First-principles data

Formula; Space group; Case; Functional; Remark; Result
HfB2; P6/mmm; Al migration by the interstitial mechanism; r2SCAN meta-GGA; "not checked against measurements; may not be converged with the cell's size"; formation energy of the highest transition state for Al migration, referenced to bulk Al 13.62 eV
MoSi2; I4/mmm; V migration by the interstitial mechanism; PBEsol on r²SCAN geometries; "not checked against measurements; may not be converged with the cell's size"; formation energy of the highest transition state for V migration, referenced to bulk V 6.67 eV